DFT results

ZrTiN2 (P4mm, no. 99), neutral zirconium on the titanium site (Zr_Ti) (site 3 of 3), 48-atom cell / r2SCAN / mean outward displacement of first-shell atoms from the defect site: 0.052 angstrom / largest displacement magnitude among host-lattice atoms: 0.055 angstrom
Ag12Zn3Ga (P4/mmm, no. 123), neutral missing silver atom (v_Ag) (site 4 of 5), 32-atom cell / r2SCAN / mean outward displacement of first-shell atoms from the defect site: -0.057 angstrom / largest displacement magnitude among host-lattice atoms: 0.127 angstrom
BiInNi2O6 (R3, no. 146), neutral missing indium atom (v_In), 40-atom cell / r2SCAN / mean outward displacement of first-shell atoms from the defect site: 0.150 angstrom / largest displacement magnitude among host-lattice atoms: 0.222 angstrom
ZrRhNiIn (F-43m, no. 216), neutral missing rhodium atom (v_Rh), 32-atom cell / r2SCAN / mean outward displacement of first-shell atoms from the defect site: -0.056 angstrom / largest displacement magnitude among host-lattice atoms: 0.076 angstrom
Lu2TiO5 (P21/m), neutral O vacancy (next to 2 Lu and 2 Ti), 32-atom cell / r2SCAN / mean outward displacement of first-shell atoms from the defect site: 0.078 angstrom / largest displacement magnitude among host-lattice atoms: 0.144 angstrom
CdZn4Se2Te3 (Cm), neutral Se vacancy (next to 1 Cd and 3 Zn), 30-atom cell / PBEsol / mean outward displacement of first-shell atoms from the defect site: -0.087 angstrom / largest displacement magnitude among host-lattice atoms: 0.950 angstrom
Mo4S7Te (P3m1, no. 156), neutral missing sulfur atom (v_S) (site 1 of 7), 36-atom cell / r²SCAN+D3(BJ) / mean outward displacement of first-shell atoms from the defect site: 0.003 angstrom / largest displacement magnitude among host-lattice atoms: 0.095 angstrom
FeRh4CuGa2 (P4/mmm, no. 123), neutral missing iron atom (v_Fe), 32-atom cell / r2SCAN / mean outward displacement of first-shell atoms from the defect site: 0.016 angstrom / largest displacement magnitude among host-lattice atoms: 0.050 angstrom
In3GaSe3S (R3m), neutral Se vacancy (site 1 of 3), 32-atom cell / r²SCAN+D3(BJ) / mean outward displacement of first-shell atoms from the defect site: -0.253 angstrom / largest displacement magnitude among host-lattice atoms: 0.260 angstrom
AuSn2Sb (R-3m, no. 166), neutral antimony on the gold site (Sb_Au), 28-atom cell / r2SCAN / mean outward displacement of first-shell atoms from the defect site: 0.152 angstrom / largest displacement magnitude among host-lattice atoms: 0.162 angstrom
Pd6NiAg (P4/mmm, no. 123), neutral nickel on the palladium site (Ni_Pd) (next to 2 Ag, 2 Ni and 8 Pd), 32-atom cell / PBEsol / mean outward displacement of first-shell atoms from the defect site: -0.037 angstrom / largest displacement magnitude among host-lattice atoms: 0.062 angstrom
Cu6MnWSe8 (P-4m2), neutral Se-on-Cu antisite (site 2 of 3), 32-atom cell / r2SCAN / mean outward displacement of first-shell atoms from the defect site: 0.327 angstrom / largest displacement magnitude among host-lattice atoms: 0.453 angstrom
W2Mo3S6Se4 (Cm, no. 8), neutral missing molybdenum atom (v_Mo) (site 1 of 3), 30-atom cell / r²SCAN+D3(BJ) / mean outward displacement of first-shell atoms from the defect site: 0.010 angstrom / largest displacement magnitude among host-lattice atoms: 0.244 angstrom
Fe4NiGa2 (R-3m, no. 166), neutral missing gallium atom (v_Ga), 28-atom cell / r2SCAN / mean outward displacement of first-shell atoms from the defect site: -0.043 angstrom / largest displacement magnitude among host-lattice atoms: 0.180 angstrom
YScIn2N4 (Cmmm, no. 65), neutral missing yttrium atom (v_Y), 32-atom cell / r2SCAN / mean outward displacement of first-shell atoms from the defect site: 0.136 angstrom / largest displacement magnitude among host-lattice atoms: 0.151 angstrom
Hf4TiCN4 (I4/m, no. 87), neutral carbon on the nitrogen site (C_N), 30-atom cell / r2SCAN / mean outward displacement of first-shell atoms from the defect site: -0.026 angstrom / largest displacement magnitude among host-lattice atoms: 0.062 angstrom
Zn2SnSiN4 (I-4, no. 82), neutral missing tin atom (v_Sn), 40-atom cell / r2SCAN / mean outward displacement of first-shell atoms from the defect site: 0.204 angstrom / largest displacement magnitude among host-lattice atoms: 0.207 angstrom
SrRh6SiAs3 (P-6m2, no. 187), neutral silicon on the arsenic site (Si_As), 33-atom cell / r2SCAN / mean outward displacement of first-shell atoms from the defect site: -0.036 angstrom / largest displacement magnitude among host-lattice atoms: 0.044 angstrom
Cr8Ru (I4/mmm, no. 139), neutral missing chromium atom (v_Cr) (8-fold site), 27-atom cell / r2SCAN / mean outward displacement of first-shell atoms from the defect site: 0.006 angstrom / largest displacement magnitude among host-lattice atoms: 0.026 angstrom
Hf4ZrS9Te (P3m1), neutral S vacancy (site 5 of 9), 45-atom cell / r²SCAN+D3(BJ) / mean outward displacement of first-shell atoms from the defect site: 0.345 angstrom / largest displacement magnitude among host-lattice atoms: 0.363 angstrom
PdSnSe4 (C2/m, no. 12), neutral missing selenium atom (v_Se) (next to 1 Pd and 2 Sn), 36-atom cell / r²SCAN+D3(BJ) / mean outward displacement of first-shell atoms from the defect site: 0.128 angstrom / largest displacement magnitude among host-lattice atoms: 0.376 angstrom
BaCa4Te5 (C2/m, no. 12), neutral missing tellurium atom (v_Te) (next to 6 Ca), 30-atom cell / r2SCAN (remark: doubtful: the run may have ended in a false, metastable or unconverged electronic or spin state) / mean outward displacement of first-shell atoms from the defect site: 0.127 angstrom / largest displacement magnitude among host-lattice atoms: 0.141 angstrom
cubic Laves phase YbIr2, neutral ytterbium on the iridium site (Yb_Ir), 24-atom cell / r2SCAN / mean outward displacement of first-shell atoms from the defect site: 0.075 angstrom / largest displacement magnitude among host-lattice atoms: 0.103 angstrom
Cu2MnGeS4 (Pmn2_1, no. 31), neutral copper on the germanium site (Cu_Ge), 32-atom cell / r2SCAN / mean outward displacement of first-shell atoms from the defect site: 0.018 angstrom / largest displacement magnitude among host-lattice atoms: 0.089 angstrom